Formula, Space group, Case, Method, Remark, Result
ScPO4, P21/c, -, DFT (PBEsol), doubtful, electron effective mass 1.39 electron masses
VW2, P-3m1, -, PET-OMat-S (machine-learned potential), -, elastic constant C44 101.4 GPa; Poisson's ratio (Hill average) 0.339; longitudinal speed of sound in a polycrystal 5.017 km/s; transverse speed of sound in a polycrystal 2.478 km/s; elastic Debye temperature 333.9 K
cubic CdSe, F-43m, "+2.4% (110) biaxial strain, out-of-plane dimension fixed", Stillinger-Weber (force field), -, "energy relative to the unstrained cell 12.40 meV/atom; mean in-plane stress, positive in tension 2.868 GPa"
V4In3, P6/mmm, in the unit cell of Ti4In3, AM05+SOC, doubtful, magnetic moment 0.30 μB per atom
ordered Na0.25Li0.75CuS, C2/m, -, HSE12s, doubtful: this method may have relaxed the cell to another structure than the given one, computed band gap 1.82 eV
Ta2Tl, I4/mmm, -, HISS, without LO-TO splitting, highest zone-center phonon 162 cm⁻¹
TaNbRh4Al6, I4/mmm, -, r²SCAN+rVV10, -, volume 14.2 Å³ per atom
RbSc2Cl7, Cmmm, (001) plane strained biaxially by +1.5%, DD-PBE0, -, computed smallest direct gap 5.033 eV
RbNa2SbO4, I-42m, (001) plane strained biaxially by +1%, r2SCAN meta-GGA, without LO-TO splitting, highest zone-center phonon 714 cm⁻¹
zinc-blende BeS, F-43m, -, PET-MAD-S 1.6 (machine-learned potential), -, mean lattice thermal conductivity at 300 K 163.0 W/(m K); mean lattice thermal conductivity at 300 K with a single isotope of each element 177.0 W/(m K)
Ta5Rh, Cmmm, -, PET-OMat-S (machine-learned potential), -, formation energy -0.19 eV per atom
SmNi2P2, Fmmm, +3% biaxial strain in the (001) plane, HSE03, -, magnetic moment 0.00 μB per atom